| Compound | Symmetry | System | Functional | Remark | Result |
|---|---|---|---|---|---|
| tetragonal Hf4ZnGa (101) surface | P4/mcc | 4.0 Å film | HSE03 | doubtful: it includes the strain energy of another functional's geometry | E_surf 1.82 J/m² |
| MgYCo2Cu2 | Imm2 | - | SevenNet-l3i5 (machine-learned potential) | - | bulk elastic modulus 114 GPa |
| IrCoCuAl | F-43m | (110) surface, 4.1 Å film | HSE06 | - | work function φ 4.73 eV |
| HfTaC2 | P4/nmm | (101) surface, 9.0 Å film | optB88-vdW | - | N(E) within ~0.2 eV of EF 0.228 states/eV per atom |
| monoclinic ordered Mg0.5Zn1.5SiO4 | C2 | neutral O vacancy defect (site 1 of 4), 28-atom cell, from the pure elements | r2SCAN | - | E_f 5.84 eV |
| tetragonal K2MnI2Cl4 | I4/mmm | - | HSE06 | - | total magnetic moment per atom 0.33 Bohr magnetons per atom |
| orthorhombic FeCo5Ni12 | Cmmm | neutral Fe on the Co site (site 2 of 3), 36-atom cell | PBEsol | - | mean outward NN displacement Δr around the defect 0.008 Å; greatest distance moved by any host atom 0.018 Å |
| orthorhombic Li2FeBr4 | Cmmm | - | PBEsol | - | largest on-site spin moment 3.499 Bohr magnetons |
| trigonal IrAl6Si2 | P31m | substitutional Pt on the Ir site, 1 in 6 | PBEsol | doubtful | N(E) within ~0.4 eV of EF 0.273 states/eV per atom |
| Fe6IrPtAl8 | I4/mmm | - | PBEsol | - | N(E) within ~0.4 eV of EF 0.839 states/eV per atom; spin polarization ratio near the Fermi energy -47.10 %; largest on-site spin moment 0.733 Bohr magnetons; ΔE_mix vs. P4/mmm Fe3PtAl4 and P4/mmm Fe3IrAl4 -1.559 meV/atom |
| orthorhombic Mg4La2PtCu | Amm2 | - | PBEsol+SOC | - | N(E) within ~0.4 eV of EF 0.596 states/eV per atom |
| hexagonal Sr5Ca | P-62m | - | LDA | - | cell volume per atom 46.9 A^3/atom |